DFT results

Q: What does TASK give for an O vacancy with added 2 H near the interface of amorphous Al2O3 on β-Ga2O3(-201) (1.1 Å deep in a-Al2O3, measured from interface 1) (remark: one site in one model; shallow levels aren't counted; the passivant doesn't stay bonded at the defect; a nearby site is lower; a lower state of another sort isn't counted; includes a wider rearrangement of the stack; its depth differs with its charge)?
A: The stable charge with the Fermi level at the VBM of β-Ga2O3 is 4 e and the stable charge with the Fermi level at the CBM of β-Ga2O3 is 2 e.

Q: What does r2SCAN+rVV10//rev-vdW-DF2 give for the reaction PH2* → PH* + H* on Si-terminated NiSi2(111) (remark: the same calculation in rev-vdW-DF2 missed its lab check)?
A: The E_a from the adsorbed reactant is 0.88 eV.

Task: estimate the r2SCAN + transition-state theory with a kT/h prefactor result for a Si dangling bond with two Ge back bonds and one O back bond near the interface between a HfO2/SiO2 stack and Si0.75Ge0.25(001) strained to the Si lattice constant (0.4 Å into the Si0.75Ge0.25 from interface 4, the lower (001) face of Si0.75Ge0.25 against SiO2, total charge 0, reaction: Si-H → bare Si + H on a nearby anion) (remark: one path at one site in one model; the same calculation in HSE06 missed its lab check).
Answer: log10 of the ZPE-corrected forward rate constant in s⁻¹ at 125 °C -19.6 and log10 of the ZPE-corrected forward rate constant in s⁻¹ at 400 °C -6.1

Task: estimate the PBEsol ΔSCF on r2SCAN geometries result for the (Va_O–Va_O) defect complex in α-stannous oxide (P4/nmm) (charge +2, atom: O with 4 Sn at 2.15 to 2.43 Å, 2.4 Å from the defect) (remark: such values missed their lab check).
Answer: O 1s core-electron binding energy shift (ΔCEBE) relative to the pristine lattice 0.24 eV

Task: estimate the LAK on r2SCAN geometries result for an O atom (bonded to 1 In and 2 Ga; 2.77 Å from the defect) at an O vacancy (charge +2; the missing O was bonded to 1 In, 2 Ga and 1 Zn; nearest metals Ga at 2.1 Å, Ga at 2.2 Å, In at 2.5 Å, Zn at 2.8 Å and Ga at 3.7 Å) in a-InGaZnO4 (low density, 5.53 g/cc) (remark: such values missed their lab check; a learned potential made the glass).
Answer: C_Q(¹⁷O) 4.98 MHz

Task: estimate the ωB97M-V//ωB97X-D3(BJ) result for the gas-phase dissociative ionization e⁻ + Me2O → CH2OMe + H⁺ + 2 e⁻ (parent molecule: dimethyl ether).
Answer: reaction threshold energy from thermochemistry at 0 K 17.50 eV

Task: estimate the HSE06 result for C on O's site next to interstitial H in monoclinic HfO2 (P21/c) (in its lowest form at each charge) (remark: not checked against measurements).
Answer: variation in defect formation energy with Fermi level at the top of the valence band, charge state +3, isotropic volume change of -1.5% 87 meV, variation in defect formation energy with Fermi level at the top of the valence band, charge state +3, isotropic volume change of +1.5% -152 meV, strain-induced shift in formation energy under -2% in-plane biaxial strain on (001), q = +3, E_F = E_VBM -68 meV, strain-induced shift in formation energy under +2% in-plane biaxial strain on (001), q = +3, E_F = E_VBM -193 meV, ΔE_f (q = +3, E_F = E_VBM) at -1% strain under uniaxial stress along [100] -66 meV and ΔE_f (q = +3, E_F = E_VBM) at +1% strain under uniaxial stress along [100] 51 meV

Q: What does transition-state theory on rev-vdW-DF2//r2SCAN+rVV10 give for pyrrole adsorbed on amorphous Al2O3 surface with an OH density of 7.2 nm⁻² (1.11 nm² of surface per supercell) (remark: not checked against measurements; includes a surface proton's move; one patch of a glass that a learned potential made; the slab has a lower form)?
A: The Arrhenius activation energy of molecular desorption at 250 °C is 0.78 eV, the log10(k_des/s⁻¹) for molecular desorption at 150 °C is 7.3, the log10(k_des/s⁻¹) for molecular desorption at 250 °C is 9.1, the log10(k_des/s⁻¹) for molecular desorption at 350 °C is 10.3 and the log10(k_des/s⁻¹) for molecular desorption at 450 °C is 11.1.

Task: estimate the r2SCAN result for an O atom (bonded to 3 In and 1 Ga; 2.89 Å from the defect) at interstitial H (charge +1; as a hydroxyl; nearest metals Ga at 2.4 Å, Ga at 2.7 Å, In at 2.7 Å, Zn at 2.8 Å and Ga at 2.9 Å) in amorphous InGaZnO_x (In/Ga/Zn molar ratio 2/3/1) (remark: such values missed their lab check; a learned potential made the glass).
Answer: C_Q(¹⁷O) -3.42 MHz and quadrupolar asymmetry parameter η_Q 0.56

Q: What does rev-vdW-DF2//r2SCAN+rVV10 give for the reaction O-[C5H13O2Si]* + Hf(NMe2)4 → O-Hf(NMe2)3* + [C5H13O2Si]NMe2 (Hf(NMe2)4 = tetrakis(dimethylamido)hafnium) at a full inhibitor layer of trimethoxy(propyl)silane (bound by Si(nPr)(OMe)3 + H* → SiC5H13O2* + CH4O; 2.8 per nm²), less one molecule per cell, on amorphous SiO2 surface with an OH density of 4.1 nm⁻² (1.45 nm² of surface per supercell) (remark: not checked against measurements; an unconfirmed saddle; one patch of a glass that a learned potential made; the slab has a lower form)?
A: The transition-state energy referenced to the reactants at infinite separation is 1.47 eV and the ΔE‡ (from the adsorbed state) is 2.22 eV.

Q: What does rev-vdW-DF2 give for solid Al(hfac)3 (hypothetical P21/c molecular crystal with 4 formula units in the primitive cell, packing taken from the Cr analog) (remark: this method missed its lab check on differences between like compounds; this functional's sublimation energies depend on the pseudopotentials)?
A: The ΔE_sub (static, no vibrations) is 121.3 kJ mol⁻¹, the latent heat of sublimation at 298 K is 115.5 kJ mol⁻¹, the crystal dissociation energy into unrelaxed monomers is 127.9 kJ mol⁻¹ and the intramolecular energy change on going from the crystal conformation to the relaxed gas-phase conformation is -6.6 kJ mol⁻¹.

Task: estimate the r2SCAN result for an O atom (bonded to 3 In and 1 Zn; 3.24 Å from the defect) at an O vacancy holding one H (charge +1; as H on metal; the missing O was bonded to 3 In and 1 Zn; nearest metals In at 1.9 Å, In at 2.5 Å, Zn at 2.6 Å, In at 2.7 Å and In at 3.3 Å) in amorphous InGaZnO_x (In/Ga/Zn molar ratio 2/1/1) (remark: not checked against measurements; a learned potential made the glass; includes a lasting rearrangement of the glass; without the cell's charged background, about 0.2 eV higher per unit of positive charge; with the core hole its sign may differ).
Answer: initial-state O 1s core-level binding energy shift relative to the O average in the defect-free film 0.01 eV and initial-state oxygen 1s core-electron binding energy minus that of the same atom without the defect -0.10 eV

Q: What does optB88-vdW//rev-vdW-DF2 give for RuO4 adsorbed on Ru(10-15) (remark: the same calculation in rev-vdW-DF2 missed its lab check on binding energies)?
A: The harmonic free energy of adsorption at 10 Pa and 200 °C is -5.24 eV, the harmonic free energy of adsorption at 10 Pa and 300 °C is -4.97 eV and the harmonic free energy of adsorption at 10 Pa and 400 °C is -4.70 eV.

Q: What does r2SCAN give for ZrO2:B (Pca2₁, 6.25% cation-site substitution, 1.56% of O sites vacant for charge balance) (fully relaxed, one Zr30B2O63 special quasirandom structure (SQS), single-domain, x_1 along the long axis and x_3 along P, with P referenced to fluorite) (remark: not checked against measurements)?
A: The piezoelectric strain constant d33 is 0.4 pm/V, the piezoelectric strain constant d31 is -2.7 pm/V, the piezoelectric strain constant d32 is -3.1 pm/V, the piezoelectric strain constant d15 is -2.8 pm/V, the piezoelectric strain constant d24 is 9.2 pm/V and the effective piezoelectric coefficient d33,f of a clamped film along c is -1.57 pm/V.

Q: What does r2SCAN+rVV10 give for one hafnium atom on free-standing graphene with a single carbon vacancy whose 3 rim atoms are replaced by nitrogen (activated state for permeation through the membrane) (remark: the spin state depends on the k-mesh)?
A: The site-projected moment of Hf (Hirshfeld scheme) is 0.71 μB and the total magnetisation is 0.98 μB.

Q: What does transition-state theory with Eckart tunneling on r2SCAN-D4//ωB97X-D3(BJ) give for the reaction ZrCl4(g) + SiH3N(CH3)2(g) → Zr(N(CH3)2)Cl3(g) + SiH3Cl(g) (ligand exchange) (remark: not checked against measurements)?
A: The decadic logarithm of the reaction rate constant in cm³ per molecule per second at 100 °C in the high-pressure limit is -19.4, the decadic logarithm of the reaction rate constant in cm³ per molecule per second at 200 °C in the high-pressure limit is -18.6, the decadic logarithm of the reaction rate constant in cm³ per molecule per second at 300 °C in the high-pressure limit is -18.0 and the decadic logarithm of the reaction rate constant in cm³ per molecule per second at 400 °C in the high-pressure limit is -17.5.